First-principles data

| Crystal | Symmetry | Case | Functional | Remark | Result |
|---|---|---|---|---|---|
| adsorbed CF3COOH on amorphous Al2O3 at an OH coverage of 7.2 groups per nm² | - | associative (non-dissociative) adsorption at 0.90 nm⁻² | r2SCAN+rVV10 | one small patch, and a learned potential made the glass; the surface is metastable, as it has a lower form; at best metastable, as a reacted form is lower in r2SCAN+rVV10 | surface deformation energy 0.48 eV; adsorbate contribution to the deformation energy 0.55 eV; interaction energy (E_int) of the distorted fragments, adsorbate and surface -2.43 eV; ΔE_c,nl on adsorption (nonlocal dispersion term) -0.36 eV |
| indium gallium zinc oxide | R3m, rhombohedral | Mg_{In} defect, ordered approximant, 1e20 defects/cc, each with charge +1, excl. free-carrier scattering, directional avg. | PBEsol (partly with r2SCAN force constants) + T-matrix and Boltzmann transport | the same calculation in r2SCAN missed its lab check on dopants that give free carriers; the defect's scattering is probably a little low; the real, disordered material conducts heat much less well | lattice thermal conductivity κ_L at 300 K including only the force-constant perturbation of the defect 17.6 W/(m K) |
| B2 nickel monoaluminide | - | Ag_{Al} defect | DFT (PBEsol) | not checked against measurements | formation energy change ΔE_form for a -1.5% hydrostatic change in cell volume 64 meV; formation energy change ΔE_form for a +1.5% hydrostatic change in cell volume -60 meV; strain-induced change in formation energy, (001) biaxial strain of -2% 29 meV; strain-induced change in formation energy, (001) biaxial strain of +2% -85 meV; change in defect formation energy at -1% strain under uniaxial stress along [100] 6 meV; change in defect formation energy at +1% strain under uniaxial stress along [100] -11 meV |
| gas-phase reaction WF6 + Si(NH2)3 → WF5 + SiF(NH2)3 | - | second reactant: a molecular model of a K centre, which is a threefold Si with an unpaired electron; surface modeled: silicon nitride | collision theory for hard spheres 5 Å across | not checked against measurements; no saddle was found, and the real rate may be far lower; the pair has a much lower bound form, so the molecule may stay on the site instead; the pair may be trapped as a complex | common logarithm of an upper bound on the second-order rate coefficient in cm³ molecule⁻¹ s⁻¹ at 100 °C in the infinite-pressure limit -9.5; common logarithm of an upper bound on the second-order rate coefficient in cm³ molecule⁻¹ s⁻¹ at 200 °C in the infinite-pressure limit -9.5; common logarithm of an upper bound on the second-order rate coefficient in cm³ molecule⁻¹ s⁻¹ at 300 °C in the infinite-pressure limit -9.5; common logarithm of an upper bound on the second-order rate coefficient in cm³ molecule⁻¹ s⁻¹ at 400 °C in the infinite-pressure limit -9.4 |
| gas-phase reaction NbBr4 → NbBr3 + Br | - | - | a collision-limit estimate on r2SCAN-D4//PBE0-D3(BJ) with Lindemann falloff | not checked against measurements | log k upper limit (base 10, k in s⁻¹) at 300 °C and 100 Pa N2 -15.5 |
| rutile-structured TiO2 | - | (100) film at -2% biaxial strain, space group Pnnm, the ideal rutile cell's axes | DFT (PBEsol) | the same calculation in PBEsol on the r2SCAN+rVV10 structure missed its lab check | optical dielectric constant ε_opt (E ∥ a) 7.37; bb component of the electronic dielectric tensor 7.07; optical-frequency dielectric constant for E ∥ c 8.79 |
| copper dialuminide | I4/mcm, tetragonal | Al_{i} defect | r2SCAN meta-GGA | not checked against measurements; its lowest form is Al on Cu's site plus Cu interstitial | in-plane migration volume ΔV_m (basal plane) 3.2 Å³; Vineyard attempt frequency in the basal plane 4.2 THz; unstable-mode frequency (magnitude) at the saddle point for a jump in the ab plane 2.4 THz |
| BN | F-43m | H on N's site, charge +1, 1 unpaired electron, no free-carrier scattering, 1e20 defects/cm³ | PBEsol (partly with r2SCAN force constants) + T-matrix and Boltzmann transport | the same calculation in r2SCAN missed its lab check on dopants that give free carriers; the defect's scattering is probably a little low; leaves out scattering by the defect's spin or reorientation; from a small supercell, whose images affect the defect strongly | κ_lat(200 K) 504 W/(m K); κ_lat(400 K) 253 W/(m K); κ_lat(600 K) 215 W/(m K) |
| α-AlF3(01-12), five-coordinated site | - | reaction Al* + 3 F* + 2 CO(g) → Al vacancy + AlF3(CO)2(g) at a top Al atom (originally bonded to 5 F), 1.92 nm² surface cell | HSE06-D3(BJ)//r2SCAN+rVV10 | not checked against measurements | overall energy of reaction per atom etched 4.16 eV |
| electron-impact fragmentation of GeH(CF3) gas into a rearranged Ge(CF3)⁺ cation and the atomic anion H⁻ | - | - | PBE0-D3(BJ)//ωB97X-D3(BJ) | not checked against measurements | minimum energy thermochemically required for the reaction at 0 K 9.63 eV |
| GaN(10-10), with one NH2 on each top Ga and one H on each top N | - | C atom (in C3H9Si; bonded to 3 H and Si; one of 3 alike) of the adsorbed product of the step N-H* + SiMe3(NMe2) → N-SiMe3* + HNMe2, coverage 1.01 per nm² | r2SCAN+rVV10 | the product may have lower forms | interatomic distance between bonded C and H atoms 1.09 Å; interatomic distance between bonded C and Si atoms 1.89 Å; height along the surface normal, measured from the adsorbate-free slab's topmost heavy atom 1.9 Å |
| CH2CH* + O* -> C2H2* + OH* on Mo (111) | - | - | harmonic transition-state theory on RPBE//rev-vdW-DF2 | - | log10 of the forward rate coefficient in s⁻¹ per surface site at 200 °C, for unit coverages of the reactants 4.6; log10 of the forward rate coefficient in s⁻¹ per surface site at 300 °C, for unit coverages of the reactants 6.1; log10 of the forward rate coefficient in s⁻¹ per surface site at 400 °C, for unit coverages of the reactants 7.1; common logarithm of the rate constant of the back reaction in s⁻¹ per site, at 300 °C and unit coverages 4.2 |